Simulation summary

| compound | symmetry | case | theory | remark | result | measured |
|---|---|---|---|---|---|---|
| AuCuSn2 | Imm2 | -0.5% uniaxial strain along [010] | MACE-MPA-0 (machine-learned potential) | - | strain energy Es 0.162 meV per atom; uniaxial stress (+ tensile, − compressive) -0.480 GPa | - |
| Ir2PtPdSi4 | Pm, #6 | - | GGA-PBEsol | - | ρ 11.46 g/cm3; average distance from each atom to its closest neighbor 2.407 angstrom; lattice constant a 5.419 angstrom; unit cell dimension b 3.535 angstrom; length of lattice vector c 6.040 angstrom; cell angle beta (conventional cell) 90.62 degrees | - |
| B3InN2As2 | P3m1, #156 | - | PET-OMAD-S (machine-learned potential) | without LO-TO splitting | highest optical phonon frequency at Γ 924 cm^-1 | - |
| Ga3PAs2 | I-4m2, #119 | - | GGA-PBEsol | - | ρ 4.956 g/cm3; average distance from each atom to its closest neighbor 2.409 angstrom; lattice constant a 3.953 angstrom; length of lattice vector c 16.72 angstrom; average distance from the Ga site to its 4 nearest neighbors 2.419 angstrom | - |
| 3R-MoS2 | R3m | -0.5% biaxial strain in the (0001) plane | PBE+D3(BJ) | - | calculated Eg 0.79 eV | - |
| EuSrVO4 | I4mm, #107 | +1% uniaxial strain along [100] | PET-OMat-S (machine-learned potential) | - | volume per atom 13.6 Å3/atom | - |
| TaVO5 | P21/m | - | GGA-PBEsol | doubtful | conduction-band effective mass 2.98 m_e | - |
| Na4MgTe2Cl2 | I4/mmm, #139 | -2.25% uniaxial strain along [110], other dimensions held | GGA-PBE | - | strain energy Es 2.418 meV per atom; uniaxial stress (+ tensile, − compressive) -1.338 GPa | - |
| alpha-ZrSi | Pnma, #62 | - | LAK | - | calculated Eg 0.00 eV | band gap 0 eV (B27, metallic, no gap) |
| Na2O | Fm-3m, #225 | +1.5% shear strain between [001] and [110] | GGA-PBEsol | - | strain energy Es 0.249 meV per atom; shear stress component 0.387 GPa | - |
| PtLiSi | F-43m, #216 | - | DFT-LDA | - | calculated Eg 0.00 eV | - |
| Hf2ZrNbO8 | I-42m | - | GGA-PBEsol | - | volume per atom 10.8 Å3/atom | - |